Computed values

compound & symmetry & system & theory & remark & result \\
\hline
HgZn$_{3}$STe$_{3}$ & P3m1 & +2.4% biaxial strain in the (10-10) plane, other dimensions held & PBEsol+U & - & energy relative to the unstrained structure 10.55 meV per atom; ⟨σ$_{∥}$⟩ (tension positive) 2.562 GPa \\
BaSrCa2Si2 & Pmn21 & - & PBEsol & - & G$_{H}$ 21.87 GPa; aggregate Young's modulus Y (VRH) 54.46 GPa; Hill-averaged Poisson ratio 0.245; longitudinal acoustic velocity (polycrystalline average) 4.444 km s⁻¹; aggregate shear-wave velocity V$_{S}$ 2.583 km s⁻¹ \\
SrCa$_{3}$S$_{4}$ & P4/mmm & - & r2SCAN+D3(BJ) & - & volume per atom 23.9 A^3/atom \\
Ti4CN2O & P2/m & - & HSE12s & - & theoretical VBM–CBM gap 0.00 eV \\
ScNbO$_{4}$ & I4$_{1}$/a & - & r2SCAN & - & static dielectric constant 32.8 \\
In$_{2}$Al$_{4}$N$_{3}$P$_{3}$ & Cm & - & PBEsol & - & enthalpy of formation -0.55 eV/atom \\
CdZn4Se5 & R3m & -0.75% biaxial strain in the (0001) plane & HSE06 & - & lattice constant a 4.055 Å; unit-cell edge length c 50.59 Å; volumetric mass density 5.315 g/cc; average nearest-neighbor distance 2.479 Å; min. Cd–1NN distance 2.592 Å; maximum distance from Cd to its first-shell neighbors 2.642 Å \\
Ru$_{2}$Pt$_{3}$Ag & P4/mmm & - & MACE-MPA-0 (machine-learned potential) & without LO-TO splitting & highest phonon wavenumber at q = 0 (without LO–TO splitting) 180 cm-1 \\